DFT results

Hf2CCd (space group R3m) / DFT (r2SCAN) / formation energy: -0.64 eV per atom
Cs2BiOF5 (space group I4mm, tetragonal) / DFT (LDA) (remark: doubtful: it includes the strain energy of another functional's geometry) / formation energy: -2.34 eV per atom
Zr2VW intermetallic (space group R-3m, rhombohedral) / WC (remark: doubtful: it includes the strain energy of another functional's geometry) / formation energy: 0.16 eV per atom
RbMgAs (space group P4/nmm) / DFT (PBEsol) / formation energy: -0.66 eV per atom
CuGePS (space group R3m, rhombohedral) / RPA@r2SCAN / formation energy: -0.32 eV per atom
CaPdZn6 intermetallic (space group P4/mmm, tetragonal) / hybrid DFT (HSE06) / formation energy: -0.22 eV per atom
Ga2GeSe (space group I-42d, tetragonal) / PBEsol+D3 / formation energy: -0.28 eV per atom
AuIn3 intermetallic (space group Pmm2, orthorhombic) / DFT (PBEsol) / formation energy: -0.02 eV per atom